At the r²SCAN+rVV10 on rev-vdW-DF2 geometries level, an ordered monolayer of the phosphonic acid C6H2F5O3P (R-PO(OH)2 → RPO3H* + H*, R = pentafluorophenyl, H* on a surface anion) on unpassivated (110) face of rutile-structured SnO2 (remark: not checked against measurements; sensitive to the slab's thickness; a small difference, which magnifies errors; at one density or more, protons moved, so the layer isn't quite the equation's product) shows a reaction energy per added molecule (on going from 1.86 to 2.33 per nm², negative if favourable) of -4.3 eV and a reaction energy per added molecule (on going from 2.33 to 3.11 per nm², negative if favourable) of -2.4 eV.
According to rev-vdW-DF2, an ordered monolayer of the carboxylic acid C3H6O2 (R-COOH → RCOO* + ½ H2, R = ethyl) on clean Ni(111) (remark: not checked against measurements; a small difference, which magnifies errors) has a reaction energy per added molecule (on going from 3.85 to 4.81 per nm², negative if favourable) of -1.1 eV and a reaction energy per added molecule (on going from 4.81 to 5.50 per nm², negative if favourable) of -0.3 eV.
According to optB88-vdW on rev-vdW-DF2 geometries, an ordered monolayer of the alkene C10H20 (C-H* + R-CH=CH2 → C-CH2CH2R*, R = octyl) on H-passivated diamond(111) surface, with every outermost C atom capped by one H (remark: not checked against measurements; a small difference, which magnifies errors) has a reaction energy per added molecule (on going from 3.65 to 4.56 per nm², negative if favourable) of -1.8 eV and a reaction energy per added molecule (on going from 4.56 to 5.21 per nm², negative if favourable) of -1.0 eV.
According to r²SCAN+rVV10 on rev-vdW-DF2 geometries, an ordered monolayer of the phosphonic acid C10H6F17O3P (R-PO(OH)2 → RPO3H* + ½ H2, R = 1H,1H,2H,2H-perfluorodecyl) on clean Ti(0001) (remark: not checked against measurements; r2SCAN+rVV10's magnetism here may be an artefact; a small difference, which magnifies errors; at one density or more, a packing that reacted further is lower, so the layer may not last; at one density or more, without spin, though the layer may be magnetic) has a reaction energy per added molecule (on going from 2.25 to 2.69 per nm², negative if favourable) of -5.2 eV.
According to rev-vdW-DF2, an ordered monolayer of the alcohol C4H10O (R-OH → RO* + H*, R = butyl, H* on a surface anion) on clean MgO(100) surface (remark: not checked against measurements; a small difference, which magnifies errors; at one density or more, protons moved, so the layer isn't quite the equation's product) has a reaction energy per added molecule (on going from 3.25 to 3.79 per nm², negative if favourable) of -0.7 eV and a reaction energy per added molecule (on going from 3.79 to 4.55 per nm², negative if favourable) of -1.3 eV.
At the optB88-vdW on rev-vdW-DF2 geometries level, an ordered monolayer of the alcohol C12H26O (R-OH → RO* + ½ H2, R = dodecyl) on bare Ag(111) (remark: not checked against measurements; a small difference, which magnifies errors) shows a reaction energy per added molecule (on going from 3.97 to 4.63 per nm², negative if favourable) of -1.3 eV and a reaction energy per added molecule (on going from 4.63 to 5.56 per nm², negative if favourable) of -1.0 eV.
At the optB88-vdW on rev-vdW-DF2 geometries level, an ordered monolayer of the thiol C6H5F9S (R-SH → RS* + H*, R = 1H,1H,2H,2H-perfluorohexyl, H* on a surface anion) on bare GaN(10-10) (remark: not checked against measurements; a small difference, which magnifies errors) shows a reaction energy per added molecule (on going from 2.03 to 2.43 per nm², negative if favourable) of -3.0 eV and a reaction energy per added molecule (on going from 2.43 to 3.04 per nm², negative if favourable) of -3.6 eV.
At the BEEF-vdW on rev-vdW-DF2 geometries level, an ordered monolayer of the carboxylic acid C3H6O2 (R-COOH → RCOO* + ½ H2, R = ethyl) on clean Au(111) (remark: not checked against measurements; without the herringbone reconstruction; a small difference, which magnifies errors) shows a reaction energy per added molecule (on going from 3.92 to 4.58 per nm², negative if favourable) of -0.2 eV and a reaction energy per added molecule (on going from 4.58 to 5.49 per nm², negative if favourable) of 1.1 eV.
According to BEEF-vdW on rev-vdW-DF2 geometries, an ordered monolayer of the thiol C12H26S (R-SH → RS* + ½ H2, R = dodecyl) on tetragonal W2N of β-Mo2N type, bare (001) surface (remark: not checked against measurements; the uncoated surface has a lower, rebuilt form; a small difference, which magnifies errors) has a reaction energy per added molecule (on going from 3.64 to 5.46 per nm², negative if favourable) of -2.3 eV.
At the r²SCAN+rVV10 on rev-vdW-DF2 geometries level, an ordered monolayer of the phosphonic acid C7H9O3P (R-PO(OH)2 → RPO3H* + ½ H2, R = benzyl) on bare Rh(111) (remark: not checked against measurements; a small difference, which magnifies errors) shows a reaction energy per added molecule (on going from 3.22 to 4.02 per nm², negative if favourable) of -2.1 eV and a reaction energy per added molecule (on going from 4.02 to 4.60 per nm², negative if favourable) of -1.3 eV.
At the r²SCAN+rVV10 on rev-vdW-DF2 geometries level, an ordered monolayer of the alcohol C4H10O (R-OH → RO* + ½ H2, R = butyl) on clean Mo(110) (remark: not checked against measurements; a small difference, which magnifies errors) shows a reaction energy per added molecule (on going from 3.58 to 4.09 per nm², negative if favourable) of -1.7 eV and a reaction energy per added molecule (on going from 4.09 to 4.77 per nm², negative if favourable) of -1.5 eV.
At the BEEF-vdW on rev-vdW-DF2 geometries level, an ordered monolayer of the phosphonic acid C4H11O3P (R-PO(OH)2 → RPO3* + H2, R = butyl) on clean RuAl(110) surface (remark: not checked against measurements; r2SCAN+rVV10's magnetism here may be an artefact; a small difference, which magnifies errors; at one density or more, the molecules pull a cation off the surface, and may etch it) shows a reaction energy per added molecule (on going from 3.19 to 3.99 per nm², negative if favourable) of 1.4 eV.
At the BEEF-vdW on rev-vdW-DF2 geometries level, an ordered monolayer of the carboxylic acid C13H10O2 (R-COOH → RCOO* + ½ H2, R = biphenyl-4-yl) on clean NiAl(110) surface (remark: not checked against measurements; a small difference, which magnifies errors) shows a reaction energy per added molecule (on going from 3.46 to 4.33 per nm², negative if favourable) of -2.3 eV.
At the rev-vdW-DF2 level, an ordered monolayer of the amine C4H11N (R-NH2 → RNH2*, R = butyl) on unpassivated (110) face of rutile-structured GeO2 (remark: not checked against measurements; sensitive to the slab's thickness; a small difference, which magnifies errors; at one density or more, not every molecule is bonded to the surface) shows a reaction energy per added molecule (on going from 3.74 to 4.20 per nm², negative if favourable) of -0.7 eV.
According to BEEF-vdW on rev-vdW-DF2 geometries, an ordered monolayer of the thiol C10H5F17S (R-SH → RS* + ½ H2, R = 1H,1H,2H,2H-perfluorodecyl) on clean Al(111) (remark: not checked against measurements; a thicker slab binds a little more weakly; a small difference, which magnifies errors) has a reaction energy per added molecule (on going from 2.42 to 2.90 per nm², negative if favourable) of -0.9 eV and a reaction energy per added molecule (on going from 2.90 to 3.63 per nm², negative if favourable) of -2.5 eV.
According to BEEF-vdW on rev-vdW-DF2 geometries, an ordered monolayer of the carboxylic acid C19H38O2 (R-COOH → RCOO* + H*, R = octadecyl, H* on a surface anion) on bare rutile TiO2(110) (remark: not checked against measurements; sensitive to the slab's thickness; a small difference, which magnifies errors; at one density or more, not every molecule is bonded to the surface; at one density or more, protons moved, so the layer isn't quite the equation's product) has a reaction energy per added molecule (on going from 3.49 to 5.23 per nm², negative if favourable) of -1.6 eV.